According to r2SCAN, a Ga atom (with a share of the trapped electrons; neighbours O at 1.86, 1.87 and 2.00 Å; nearest metal Ga at 2.47 Å; 1.52 Å from the defect) at an O vacancy (charge 0; the missing O was bonded to 3 Ga; nearest metals Ga at 1.5 Å, Ga at 1.7 Å, Ga at 2.5 Å, Ga at 3.3 Å and Ga at 3.5 Å) in a-InGaZnO (In:Ga:Zn = 1:4:1) (remark: not checked against measurements; a learned potential made the glass; with the core hole its sign may differ) has an initial-state Ga 1s core-level shift (CLS) from the mean Ga binding energy in the defect-free film of 0.03 eV and an initial-state contribution to the Ga 1s binding energy shift, referenced to the same atom with no defect present of 0.03 eV.
At the r2SCAN level, a Ga atom (bonded to 4 O; 3.71 Å from the defect) at interstitial H (charge +1; as a hydroxyl; nearest metals Ga at 2.4 Å, Ga at 2.4 Å, Ga at 2.6 Å, Ga at 2.7 Å and Ga at 3.4 Å) in Ga₂O₃ in the amorphous state (remark: not checked against measurements; a learned potential made the glass; without the cell's charged background, about 0.2 eV higher per unit of positive charge; with the core hole its sign may differ) shows an initial-state Ga 1s core-level shift (CLS) from the mean Ga binding energy in the defect-free film of 0.27 eV and an initial-state contribution to the Ga 1s binding energy shift, referenced to the same atom with no defect present of 0.01 eV.
At the r2SCAN level, a Ga atom (neighbours O at 1.80, 1.84 and 1.91 Å; H at 1.60 Å; nearest metal Zn at 2.72 Å; 1.6 Å from the defect) at an O vacancy holding two H (charge 0; as two H on metals; the missing O was bonded to 2 Ga and 1 Zn; nearest metals Ga at 1.8 Å, Ga at 1.9 Å, Zn at 2.5 Å, Ga at 2.6 Å and Zn at 3.2 Å) in a-InGaZnO (In:Ga:Zn = 1:3:6) (remark: not checked against measurements; a learned potential made the glass; with the core hole its sign may differ) shows an initial-state Ga 1s core-level shift (CLS) from the mean Ga binding energy in the defect-free film of 0.58 eV and an initial-state contribution to the Ga 1s binding energy shift, referenced to the same atom with no defect present of 0.04 eV.
According to r2SCAN, a Ga atom (bonded to 4 O; 3.55 Å from the defect) (the higher in shift of 2 such) at interstitial H (charge +1; as a hydroxyl; nearest metals Zn at 2.4 Å, Ga at 2.4 Å, Zn at 2.4 Å, Ga at 2.6 Å and Zn at 3.0 Å) in amorphous gallium-zinc oxide (1:1 Ga:Zn) (remark: not checked against measurements; a learned potential made the glass; without the cell's charged background, about 0.2 eV higher per unit of positive charge; with the core hole its sign may differ) has an initial-state Ga 1s core-level shift (CLS) from the mean Ga binding energy in the defect-free film of 0.31 eV and an initial-state contribution to the Ga 1s binding energy shift, referenced to the same atom with no defect present of 0.15 eV.
At the r2SCAN level, a Ga atom (bonded to 4 O; 2.57 Å from the defect) at interstitial H (charge -1; as a hydroxyl; nearest metals Ga at 2.5 Å, Ga at 2.6 Å, Ga at 2.8 Å, Ga at 3.0 Å and Ga at 3.2 Å) in amorphous indium-gallium oxide (1:5 In:Ga) (remark: not checked against measurements; a learned potential made the glass; metals trap two of the electrons, and in HSE06 such forms are almost never as stable as charge +1; includes a lasting rearrangement of the glass; without the cell's charged background, about 0.2 eV higher per unit of positive charge; with the core hole its sign may differ) shows an initial-state Ga 1s core-level shift (CLS) from the mean Ga binding energy in the defect-free film of -0.06 eV and an initial-state contribution to the Ga 1s binding energy shift, referenced to the same atom with no defect present of -0.02 eV.
According to r2SCAN, a Ga atom (bonded to 4 O; 3.93 Å from the defect) at interstitial H (charge +1; as a hydroxyl; nearest metals Ga at 2.3 Å, Zn at 2.5 Å, Ga at 2.7 Å, In at 2.7 Å and Ga at 3.0 Å) in a-InGaZnO (In:Ga:Zn = 3:2:1) (remark: not checked against measurements; a learned potential made the glass; without the cell's charged background, about 0.2 eV higher per unit of positive charge; with the core hole its sign may differ) has an initial-state Ga 1s core-level shift (CLS) from the mean Ga binding energy in the defect-free film of 0.20 eV and an initial-state contribution to the Ga 1s binding energy shift, referenced to the same atom with no defect present of 0.04 eV.
According to r2SCAN, a Ga atom (bonded to 4 O; 2.84 Å from the defect) at an O vacancy (charge +2; the missing O was bonded to 1 In and 2 Ga; nearest metals Ga at 2.2 Å, Ga at 2.3 Å, In at 2.5 Å, Ga at 2.8 Å and Ga at 3.6 Å) in amorphous indium-gallium oxide (1:1 In:Ga) (remark: not checked against measurements; a learned potential made the glass; without the cell's charged background, about 0.2 eV higher per unit of positive charge; with the core hole its sign may differ) has an initial-state Ga 1s core-level shift (CLS) from the mean Ga binding energy in the defect-free film of 0.51 eV and an initial-state contribution to the Ga 1s binding energy shift, referenced to the same atom with no defect present of 0.24 eV.
According to r2SCAN, a Ga atom (neighbours O at 1.84, 1.89, 1.99, 2.02, 2.11 and 2.24 Å; nearest metal Ga at 2.90 Å; 2.59 Å from the defect) at interstitial H (charge +1; as a hydroxyl; nearest metals Ga at 2.6 Å, In at 2.7 Å, In at 2.8 Å, In at 2.8 Å and Ga at 3.1 Å) in amorphous indium-gallium oxide (2:1 In:Ga) (remark: not checked against measurements; a learned potential made the glass; without the cell's charged background, about 0.2 eV higher per unit of positive charge; with the core hole its sign may differ) has an initial-state Ga 1s core-level shift (CLS) from the mean Ga binding energy in the defect-free film of 0.11 eV and an initial-state contribution to the Ga 1s binding energy shift, referenced to the same atom with no defect present of 0.41 eV.